DFT results

formula & system & theory & remark & result \\
\hline
O-substituted GaAs (F-43m, As-site dopant fraction 6.25%, dopant concentration 1.4×10²¹ cm⁻³) & neutral dopants on a regular lattice, r2SCAN cell of the dopant-free crystal, SOC off & HSE06 on r2SCAN geometries & not checked against measurements; its carriers are neither clearly free nor bound & calculated mean energy of the impurity band in the gap (above the valence band edge) 1.28 eV; calculated bottom of the impurity band in the gap (above the valence band edge) 0.18 eV; calculated top of the impurity band in the gap (above the valence band edge) 1.45 eV; filling of the impurity band in the gap 50 %; share on O of the impurity band in the gap 8 %; share on O's neighbors of the impurity band in the gap 38 % \\
monoclinic β-Ga₂O₃ (C2/m) with 4.17% of the Ga atoms replaced by La (1.6×10²¹ cm⁻³) & dopants: neutral and periodic, site neighbors: 6 O, lattice: undoped r2SCAN, site symmetry: m, SOC: off & LAK on r2SCAN geometries & not checked against measurements & calculated mean energy of the impurity band in the gap (above the valence band edge) 0.12 eV; calculated bottom of the impurity band in the gap (above the valence band edge) 0.06 eV; calculated top of the impurity band in the gap (above the valence band edge) 0.17 eV; filling of the impurity band in the gap 100 %; share on La of the impurity band in the gap 7 %; share on La's neighbors of the impurity band in the gap 53 % \\
In2O3 (Ia-3) with Si on 6.25% of the In sites (1.9×10²¹ cm⁻³) & periodic array of neutral dopants, site beside 6 O, at the undoped r2SCAN lattice, site symmetry -3, no spin-orbit coupling & r²SCAN & not checked against measurements; another form is close in energy, and other methods may prefer it & calculated mean energy of the impurity band in the gap (above the valence band edge) 0.07 eV; calculated bottom of the impurity band in the gap (above the valence band edge) 0.00 eV; calculated top of the impurity band in the gap (above the valence band edge) 0.14 eV; filling of the impurity band in the gap 100 %; share on Si of the impurity band in the gap 0.0 %; share on Si's neighbors of the impurity band in the gap 60 % \\
antimony-doped R3m InGaZnO₄ with a dopant concentration of 1.4×10²¹ cm⁻³ (11.1% of the zinc sites) & host crystal with unmixed Ga and Zn layers at its undoped r2SCAN lattice constants, regularly spaced neutral dopants, without spin-orbit effects & HSE06 on r2SCAN geometries & not checked against measurements & calculated mean energy of the impurity band in the gap (above the valence band edge) 1.80 eV; calculated bottom of the impurity band in the gap (above the valence band edge) 1.48 eV; calculated top of the impurity band in the gap (above the valence band edge) 1.88 eV; filling of the impurity band in the gap 100 %; share on Sb of the impurity band in the gap 32 %; share on Sb's neighbors of the impurity band in the gap 49 % \\
GaAs (F-43m) with C on 1.56% of the Ga sites (3.4×10²⁰ cm⁻³) & periodic array of neutral dopants, at the undoped r2SCAN lattice, no spin-orbit coupling & LAK on r2SCAN geometries & not checked against measurements & calculated mean energy of the impurity band in the gap (above the valence band edge) 1.14 eV; calculated bottom of the impurity band in the gap (above the valence band edge) 0.65 eV; calculated top of the impurity band in the gap (above the valence band edge) 1.27 eV; filling of the impurity band in the gap 51 %; share on C of the impurity band in the gap 18 %; share on C's neighbors of the impurity band in the gap 31 % \\
Bi-substituted 4H-SiC (P63mc, 2.08% of C atoms replaced, dopant density 1.0×10²¹ cm⁻³) & neutral impurity under periodic boundary conditions, hexagonal-layer site surrounded by 4 Si, site-symmetry group 3m, cell held at the undoped r2SCAN lattice, without spin-orbit coupling & HSE06 on r2SCAN geometries & not checked against measurements; another form is close in energy, and other methods may prefer it; the valence band edge is ill-defined & calculated mean energy of the impurity band in the gap (above the valence band edge) 0.21 eV; calculated bottom of the impurity band in the gap (above the valence band edge) 0.09 eV; calculated top of the impurity band in the gap (above the valence band edge) 0.41 eV; filling of the impurity band in the gap 100 %; share on Bi of the impurity band in the gap 28 %; share on Bi's neighbors of the impurity band in the gap 14 % \\
ZnO (space group P6_3mc) doped with 8.8×10²⁰ cm⁻³ of Sb replacing 2.08% of the Zn atoms & neutral impurities periodically arranged on sites of 3m symmetry, undoped crystal's r2SCAN cell dimensions, no spin-orbit interaction & r²SCAN & not checked against measurements; another form is close in energy, and other methods may prefer it & calculated mean energy of the impurity band in the gap (above the valence band edge) 0.26 eV; calculated bottom of the impurity band in the gap (above the valence band edge) 0.14 eV; calculated top of the impurity band in the gap (above the valence band edge) 0.33 eV; filling of the impurity band in the gap 100 %; share on Sb of the impurity band in the gap 18 %; share on Sb's neighbors of the impurity band in the gap 48 % \\
β-Ga2O3 (C2/m) with B on 4.17% of the Ga sites (1.6×10²¹ cm⁻³) & periodic array of neutral dopants, site beside 4 O, at the undoped r2SCAN lattice, site symmetry m, no spin-orbit coupling & r²SCAN & not checked against measurements; another form is close in energy, and other methods may prefer it & calculated mean energy of the impurity band in the gap (above the valence band edge) 0.10 eV; calculated bottom of the impurity band in the gap (above the valence band edge) 0.03 eV; calculated top of the impurity band in the gap (above the valence band edge) 0.12 eV; filling of the impurity band in the gap 100 %; share on B of the impurity band in the gap 0.0 %; share on B's neighbors of the impurity band in the gap 55 % \\
Te-substituted 4H-SiC (P63mc, 6.25% of Si atoms replaced, dopant density 3.0×10²¹ cm⁻³) & ordered neutral k-site dopants, 4 C neighbors, undoped-host lattice (r2SCAN), site sym. m, w/o SOC & r²SCAN & not checked against measurements; its carriers are neither clearly free nor bound & calculated mean energy of the impurity band in the gap (above the valence band edge) 2.08 eV; calculated bottom of the impurity band in the gap (above the valence band edge) 1.14 eV; calculated top of the impurity band in the gap (above the valence band edge) 2.61 eV; filling of the impurity band in the gap 93 %; share on Te of the impurity band in the gap 35 %; share on Te's neighbors of the impurity band in the gap 35 % \\
4H-SiC (P63mc) with Sb on 1.56% of the C sites (7.6×10²⁰ cm⁻³) & periodic array of neutral dopants, site beside 4 Si (hexagonal), at the undoped r2SCAN lattice, site symmetry 3m, no spin-orbit coupling & LAK on r2SCAN geometries & not checked against measurements; another form is close in energy, and other methods may prefer it; the valence band edge is ill-defined & calculated mean energy of the impurity band in the gap (above the valence band edge) 0.24 eV; calculated bottom of the impurity band in the gap (above the valence band edge) 0.14 eV; calculated top of the impurity band in the gap (above the valence band edge) 0.37 eV; filling of the impurity band in the gap 100 %; share on Sb of the impurity band in the gap 27 %; share on Sb's neighbors of the impurity band in the gap 11 % \\
3C-SiC:Bi (F-43m, [Bi] = 1.8×10²¹ cm⁻³, 3.7% of C sites) & neutral dopants on a regular lattice, r2SCAN cell of the dopant-free crystal, SOC off & HSE06 on r2SCAN geometries & not checked against measurements; the valence band edge is ill-defined & calculated mean energy of the impurity band in the gap (above the valence band edge) 0.75 eV; calculated bottom of the impurity band in the gap (above the valence band edge) 0.28 eV; calculated top of the impurity band in the gap (above the valence band edge) 1.06 eV; filling of the impurity band in the gap 100 %; share on Bi of the impurity band in the gap 31 %; share on Bi's neighbors of the impurity band in the gap 16 % \\
3C-SiC:Ge (F-43m, [Ge] = 1.5×10²¹ cm⁻³, 3.12% of C sites) & neutral dopants on a regular lattice, r2SCAN cell of the dopant-free crystal, SOC off & HSE06 on r2SCAN geometries & not checked against measurements; the valence band edge is ill-defined & calculated mean energy of the impurity band in the gap (above the valence band edge) 0.40 eV; calculated bottom of the impurity band in the gap (above the valence band edge) 0.16 eV; calculated top of the impurity band in the gap (above the valence band edge) 0.53 eV; filling of the impurity band in the gap 100 %; share on Ge of the impurity band in the gap 24 %; share on Ge's neighbors of the impurity band in the gap 17 % \\
monoclinic β-Ga₂O₃ (C2/m) with 8.33% of the Ga atoms replaced by Sb (3.2×10²¹ cm⁻³) & dopants: neutral and periodic, site neighbors: 6 O, lattice: undoped r2SCAN, site symmetry: m, SOC: off & r²SCAN & not checked against measurements & calculated mean energy of the impurity band in the gap (above the valence band edge) 2.29 eV; calculated bottom of the impurity band in the gap (above the valence band edge) 1.63 eV; calculated top of the impurity band in the gap (above the valence band edge) 2.48 eV; filling of the impurity band in the gap 100 %; share on Sb of the impurity band in the gap 34 %; share on Sb's neighbors of the impurity band in the gap 54 % \\
heavily selenium-doped ZnO (P63mc, 2.78% of the oxygen replaced, 1.2×10²¹ dopant atoms/cm³) & neutral dopants on a regular lattice, r2SCAN cell of the dopant-free crystal, SOC off & r²SCAN & not checked against measurements; the valence band edge is ill-defined & calculated mean energy of the impurity band in the gap (above the valence band edge) 0.13 eV; calculated bottom of the impurity band in the gap (above the valence band edge) 0.06 eV; calculated top of the impurity band in the gap (above the valence band edge) 0.24 eV; filling of the impurity band in the gap 100 %; share on Se of the impurity band in the gap 21 %; share on Se's neighbors of the impurity band in the gap 16 % \\
germanium (space group Fd-3m) substitutionally doped with nitrogen to 2.0×10²⁰ atoms/cm³ (0.463 atomic percent) & periodically repeated neutral dopants, lattice constants fixed at the undoped r2SCAN values, no SOC, L-point conduction band edge & TASK on r2SCAN geometries & not checked against measurements & calculated mean energy of the impurity band in the gap (above the valence band edge) 0.42 eV; calculated bottom of the impurity band in the gap (above the valence band edge) 0.05 eV; calculated top of the impurity band in the gap (above the valence band edge) 0.50 eV; filling of the impurity band in the gap 54 %; share on N of the impurity band in the gap 10 %; share on N's neighbors of the impurity band in the gap 27 % \\
3C-SiC:Ga (F-43m, [Ga] = 3.0×10²¹ cm⁻³, 6.25% of C sites) & neutral dopants on a regular lattice, r2SCAN cell of the dopant-free crystal, SOC off & HSE06 on r2SCAN geometries & not checked against measurements; its carriers are neither clearly free nor bound; the valence band edge is ill-defined & calculated mean energy of the impurity band in the gap (above the valence band edge) 1.03 eV; calculated bottom of the impurity band in the gap (above the valence band edge) 0.59 eV; calculated top of the impurity band in the gap (above the valence band edge) 1.55 eV; filling of the impurity band in the gap 84 %; share on Ga of the impurity band in the gap 31 %; share on Ga's neighbors of the impurity band in the gap 26 % \\